First-principles data

| Formula | System | Functional | Remark | ⁶⁷Zn NMR quadrupolar coupling parameter C_Q [MHz] |
|---|---|---|---|---|
| low-density amorphous structure of InGaZnO4 at 4.75 grams per cubic centimetre | Zn atom (bonded to 4 O; 3.37 Å from the defect) at interstitial H (charge -1; as H on metal; nearest metals Ga at 1.6 Å, Zn at 2.4 Å, Ga at 3.3 Å, Zn at 3.4 Å and Zn at 3.5 Å) | HSE06 on r2SCAN geometries | such values missed their lab check; a learned potential made the glass; usually not the lowest form at this charge | -25.5 |